First-principles data

crystal  space group  theory  remark  result
monoclinic MgAgZn3  #11  r2SCAN meta-GGA  -  density 6.68 g/cm³
trigonal CsMn2SnCl8  #147  r²SCAN+U+rVV10  -  calculated least direct gap 1.38 eV; calculated band gap with spin-orbit coupling 0.40 eV
Pt2ZnSi2  C2/m  r2SCAN meta-GGA  -  nearest neighbours (Si–Si) 2.39 Å; nearest neighbours (Pt–Si) 2.43 Å; nearest neighbours (Pt–Zn) 2.65 Å
monoclinic BiCd4O(BO3)3  #8  r2SCAN meta-GGA  -  nearest neighbours (B–O) 1.37 Å; nearest neighbours (Cd–O) 2.25 Å; nearest neighbours (Bi–O) 2.30 Å
trigonal LiGaThCl6  #163  r²SCAN+rVV10  -  calculated least direct gap with spin-orbit coupling 3.54 eV
monoclinic CuRhSe4  #12  r2SCAN meta-GGA  -  nearest neighbours (Cu–Se) 2.33 Å; nearest neighbours (Rh–Se) 2.44 Å
tetragonal Ca2ScMgO  #123  r2SCAN meta-GGA  -  mean Bader charge (Ca) 1.23 e; mean Bader charge (Sc) 0.51 e; mean Bader charge (Mg) -1.41 e; mean Bader charge (O) -1.56 e
tetragonal Cu2MnSiTe4  #121  r²SCAN+rVV10  -  gap slope with pressure -25.2 meV/GPa; calculated gap slope with log volume 1.43 eV; log moment slope with log volume 0.12; hydrostatic bulk modulus 56.5 GPa
Y3ZnGa  Cmcm  r2SCAN meta-GGA  -  volume 24.9 Å³ per atom
monoclinic CsRbNaBP2  #12  r²SCAN+rVV10 shifted to the HSE06 gap  -  calculated onset above band gap 0.29 eV; onset of direct absorption at 10 per μm 2.89 eV; direct absorption at 589 nm 0.00 per μm; efficiency of an ideal solar cell 0.5 μm thick by direct absorption 7.6 %
cubic CsRbBrCl  #216  r²SCAN+rVV10  -  calculated band gap 5.48 eV
monoclinic Tl3Mg2UTe6  #12  r²SCAN+rVV10  -  electron mass (at 5° from a) 1.9 m_e; electron mass (along b) 2.1 m_e; electron mass (at 5° from the normal to the ab plane) 6.5 m_e
rhombohedral Na3Tl2I5  #166  r²SCAN+rVV10  -  nearest neighbours (Na–I) 3.21 Å; nearest neighbours (Tl–I) 3.47 Å
rhombohedral Ru2O3F3  #148  HSE06 hybrid DFT  -  calculated band gap 1.11 eV
tetragonal Co4Ni4Ir  #139  r2SCAN meta-GGA  -  energy of formation 0.00 eV per atom
Pd4Cu3Ga  I4/mmm  r2SCAN meta-GGA  -  energy of formation -0.35 eV per atom
Ba2SnTe3  P-3m1  r²SCAN+rVV10  -  shear modulus 19.6 GPa; Young's modulus 49.8 GPa; Poisson ratio 0.27; density 5.45 g/cm³; hydrostatic bulk modulus 36.0 GPa; universal anisotropy index 2.5
C9H10HoN3O9  P-1  r²SCAN+rVV10  -  mean Bader basin volume (Ho) 12.4 Å³; mean Bader basin volume (C) 8.8 Å³; mean Bader basin volume (O) 16.2 Å³; mean Bader basin volume (N) 13.3 Å³; mean Bader basin volume (H) 3.2 Å³
tetragonal Th4CmO10  #139  r2SCAN meta-GGA  -  mean Bader charge (Th) 2.77 e; mean Bader charge (Cm) 2.35 e; mean Bader charge (O) -1.34 e
Nb12IrSn3  Pmmm  r2SCAN meta-GGA  -  colour CIELAB (L*) 83; colour CIELAB (a*) 0.00; colour CIELAB (b*) 4; colour CIELAB (C*) 4
tetragonal Rb2KFeOF5  #107  r²SCAN+U  -  magnetisation 0.27 T
hexagonal Zr5RhSb3  #193  r2SCAN meta-GGA  -  interband ε2 (3 eV) 16; interband ε2 (5 eV) 12
Pb2ZnPuO8  C2/m  r2SCAN meta-GGA  -  mean electron mass 2.60 electron masses
monoclinic Ni7Ge3  #12  r2SCAN meta-GGA  -  absorption of a small sphere in water (400 to 700 nm) 20 μm²/μm³; absorption of a small sphere in water (700 to 1350 nm) 4.0 μm²/μm³
tetragonal Li2HgCl4  #111  r²SCAN+rVV10  -  field gradient Vzz (Li) -0.008 ×10²¹ V/m²; field gradient's asymmetry (Li) 0.68; quadrupole coupling size (Li) 0.0075 MHz; highest NQR line (Li) 0.0041 MHz; field gradient Vzz (Cl) 12.4 ×10²¹ V/m²; field gradient's asymmetry (Cl) 0.34
cubic Nb6MnSn  #200  r2SCAN meta-GGA  -  electrons per atom (filled shells, Sn 5p) 2.8; band centre from the Fermi level (filled shells, Sn 5p) -3.47 eV
orthorhombic rubidium perbromate  #62  r2SCAN meta-GGA  -  r2SCAN gap without the coupling 4.32 eV
CaBi2O5  C2/c  r2SCAN meta-GGA  -  hole mass (along a) 1.7 m_e; hole mass (along b) 1.8 m_e; hole mass (along c) 12 m_e
hexagonal InGaSe3  #169  r²SCAN+rVV10  -  mean Bader charge (In) 1.19 e; mean Bader charge (Ga) 1.07 e; mean Bader charge (Se) -0.75 e
orthorhombic V3AlC  #62  r2SCAN meta-GGA  elastically unstable  density 5.24 g/cm³
tetragonal FeNiRh4Ga2  #123  r2SCAN meta-GGA  -  mean interband ε2 from 800 to 2500 nm 22
triclinic BaMo(BO3)2  #2  r²SCAN+U  -  energy above hull 29 meV/atom; density 4.58 g/cm³